r2SCAN molecular dynamics gives the recoil ejection of HfCl from the surface of rearranged form of bare monoclinic HfO2(001), then modified (added HCl: 5.7 per nm²) (kick along the outward normal to the group HfCl as a whole, which has 5 Hf-O and 1 Hf-Cl bonds to the surface and whose Hf lies 2.21 Å below the highest atom, 1.06 nm² cell at 0 K, one trajectory after a recoil of 15.44 eV, the departing fragment being the kicked atoms with any ligands that hung on them, less any that have broken away) (remark: may be off, as the trajectory didn't conserve energy well) a perpendicular kinetic energy of the ejecting fragment, t = 162.95 fs of 0.84 eV, a perpendicular kinetic energy of the ejecting fragment, t = 220.01 fs of 1.04 eV, a perpendicular kinetic energy of the ejecting fragment, t = 279.72 fs of 0.72 eV and a perpendicular kinetic energy of the ejecting fragment, t = 339.57 fs of 0.59 eV.